First-principles data

formula & symmetry & case & theory & remark & result \\
\hline
4H-SiC & P63mc & P on C's site next to P on Si's site, on the hexagonal site of C and the quasi-cubic site of Si, net spin 0 μB at charge +2 and 1 μB at charge +1 & HSE06 hybrid DFT & one charge is never the lowest (negative U); the pair isn't bound at some charges; such values missed their lab check & Franck–Condon relaxation energy in charge state +2 after a vertical transition from charge state +1 0.73 eV; Huang-Rhys parameter for charge state +2, from the relaxed geometry of charge state +1 13; 1D effective phonon energy ħΩ, charge +2, +2/+1 CCD 53 meV; 1D effective phonon energy ħΩ, charge +1, +2/+1 CCD 41 meV; PL FWHM (0 K, hole capture, initial charge +1) 0.52 eV \\
hexagonal GaN & - & complex formed by a Ca-on-Ga substitution and a vacancy on the Ga sublattice, spin magnetic moments of 1 and 2 μB in charge states -1 and -2, respectively, metastable in charge state -2 & HSE06 hybrid DFT & one charge is never the lowest (negative U); the pair isn't bound at some charges; such values missed their lab check & Franck–Condon relaxation energy in charge state -1 after a vertical transition from charge state -2 0.98 eV; Huang-Rhys parameter for charge state -1, from the relaxed geometry of charge state -2 34; 1D effective phonon energy ħΩ, charge -1, -1/-2 CCD 26 meV; 1D effective phonon energy ħΩ, charge -2, -1/-2 CCD 28 meV; PL FWHM (0 K, hole capture, initial charge -2) 0.43 eV \\
diamond cubic Si & Fd$\bar{3}$m, No. 227 & complex formed by a substitutional Se dopant and Ni at an interstitial site, spin-polarized, total moment 0 μB at charge state +2 and 1 μB at charge state +1 & HISS & such values missed their lab check & Franck–Condon relaxation energy in charge state +2 after a vertical transition from charge state +1 0.07 eV; Huang-Rhys parameter for charge state +2, from the relaxed geometry of charge state +1 3.3; 1D effective phonon energy ħΩ, charge +2, +2/+1 CCD 21 meV; Franck–Condon relaxation energy in charge state +1 after a vertical transition from charge state +2 0.06 eV; Huang-Rhys parameter for charge state +1, from the relaxed geometry of charge state +2 3.5; 1D effective phonon energy ħΩ, charge +1, +2/+1 CCD 16 meV \\
zinc-blende CdTe & F-43m & Nb on Cd's site, net spin 1 μB at charge +2 and 2 μB at charge +1 & DD-r2SCAN & such values missed their lab check & Franck–Condon relaxation energy in charge state +2 after a vertical transition from charge state +1 0.26 eV; Huang-Rhys parameter for charge state +2, from the relaxed geometry of charge state +1 18; 1D effective phonon energy ħΩ, charge +2, +2/+1 CCD 14 meV; Franck–Condon relaxation energy in charge state +1 after a vertical transition from charge state +2 0.27 eV; Huang-Rhys parameter for charge state +1, from the relaxed geometry of charge state +2 17; 1D effective phonon energy ħΩ, charge +1, +2/+1 CCD 15 meV \\
rutile SnO2 & P42/mnm & Cu on Sn's site, net spin 4 μB at charge +1 and 3 μB at charge 0, in a metastable form at charge 0 & HISS & the spin is unsure; such values missed their lab check & Franck–Condon relaxation energy in charge state +1 after a vertical transition from charge state 0 1.21 eV; Huang-Rhys parameter for charge state +1, from the relaxed geometry of charge state 0 38; 1D effective phonon energy ħΩ, charge +1, +1/0 CCD 27 meV; Franck–Condon relaxation energy in charge state 0 after a vertical transition from charge state +1 1.15 eV; Huang-Rhys parameter for charge state 0, from the relaxed geometry of charge state +1 33; 1D effective phonon energy ħΩ, charge 0, +1/0 CCD 29 meV \\
baddeleyite-type HfO$_2$ & - & complex formed by a Si-on-Hf substitution and a Si-on-Hf substitution, spin-polarized, total moment 1 μB at charge state +1 and 0 μB at charge state 0 & DD-r2SCAN & from an extrapolated curve; such values missed their lab check & Franck–Condon relaxation energy in charge state +1 after a vertical transition from charge state 0 1.36 eV; Huang-Rhys parameter for charge state +1, from the relaxed geometry of charge state 0 42 \\
quartz (SiO$_2$) & P3$_2$21, No. 154 & complex formed by a Hf-on-Si substitution and F at an interstitial site, spin magnetic moments of 1 and 0 μB in charge states 0 and -1, respectively, metastable in charge state 0 & HISS & such values missed their lab check & Franck–Condon relaxation energy in charge state 0 after a vertical transition from charge state -1 1.78 eV; Huang-Rhys parameter for charge state 0, from the relaxed geometry of charge state -1 46; 1D effective phonon energy ħΩ, charge 0, 0/-1 CCD 34 meV; Franck–Condon relaxation energy in charge state -1 after a vertical transition from charge state 0 2.24 eV; Huang-Rhys parameter for charge state -1, from the relaxed geometry of charge state 0 66; 1D effective phonon energy ħΩ, charge -1, 0/-1 CCD 30 meV \\
sphalerite (ZnS) & - & vacancy on the Zn sublattice, spin-polarized, total moment 0 μB at charge state 0 and 1 μB at charge state -1 & r2SCAN meta-GGA & the spin is unsure; one charge is never the lowest (negative U); less sure for a partly filled level; from an extrapolated curve; such values missed their lab check & Franck–Condon relaxation energy in charge state 0 after a vertical transition from charge state -1 1.34 eV \\
diamond-cubic Ge & Fd-3m & W on Ge's site, net spin 2 μB at charge 0 and 1 μB at charge -1 & HSE06 hybrid DFT & the spin is unsure; such values missed their lab check & Franck–Condon relaxation energy in charge state 0 after a vertical transition from charge state -1 0.06 eV; Huang-Rhys parameter for charge state 0, from the relaxed geometry of charge state -1 3.0; 1D effective phonon energy ħΩ, charge 0, 0/-1 CCD 19 meV; Franck–Condon relaxation energy in charge state -1 after a vertical transition from charge state 0 0.06 eV; Huang-Rhys parameter for charge state -1, from the relaxed geometry of charge state 0 3.0; 1D effective phonon energy ħΩ, charge -1, 0/-1 CCD 20 meV \\
bixbyite In$_2$O$_3$ & - & Re-on-In substitution, In site with O coordination number 6 and average bond distance 2.19 Å, supercell moment 0 μB for charge +4, 1 μB for charge +3 & HSE06 hybrid DFT & such values missed their lab check & Franck–Condon relaxation energy in charge state +4 after a vertical transition from charge state +3 0.79 eV; Huang-Rhys parameter for charge state +4, from the relaxed geometry of charge state +3 17; 1D effective phonon energy ħΩ, charge +4, +4/+3 CCD 40 meV; Franck–Condon relaxation energy in charge state +3 after a vertical transition from charge state +4 0.81 eV; Huang-Rhys parameter for charge state +3, from the relaxed geometry of charge state +4 18; 1D effective phonon energy ħΩ, charge +3, +4/+3 CCD 40 meV \\
β-Ga$_2$O$_3$ & - & complex formed by a N-on-O substitution and a vacancy on the O sublattice, 4-fold Ga-coordinated O site (mean distance 2.01 Å) and 4-fold Ga-coordinated O site (mean distance 2.01 Å), total magnetic moment 1 μB for q = +2 and 0 μB for q = +1, metastable configuration for q = +2 & DD-r2SCAN & such values missed their lab check & Franck–Condon relaxation energy in charge state +2 after a vertical transition from charge state +1 1.51 eV; Huang-Rhys parameter for charge state +2, from the relaxed geometry of charge state +1 43; 1D effective phonon energy ħΩ, charge +2, +2/+1 CCD 31 meV; Franck–Condon relaxation energy in charge state +1 after a vertical transition from charge state +2 1.69 eV; Huang-Rhys parameter for charge state +1, from the relaxed geometry of charge state +2 38; 1D effective phonon energy ħΩ, charge +1, +2/+1 CCD 41 meV \\
hexagonal La$_2$O$_3$ & - & Ge-on-La substitution, spin-polarized, total moment 0 μB at charge state +1 and 1 μB at charge state 0 & r2SCAN meta-GGA & one charge is never the lowest (negative U); such values missed their lab check & Franck–Condon relaxation energy in charge state +1 after a vertical transition from charge state 0 1.85 eV; Huang-Rhys parameter for charge state +1, from the relaxed geometry of charge state 0 55; 1D effective phonon energy ħΩ, charge +1, +1/0 CCD 31 meV; 1D effective phonon energy ħΩ, charge 0, +1/0 CCD 30 meV \\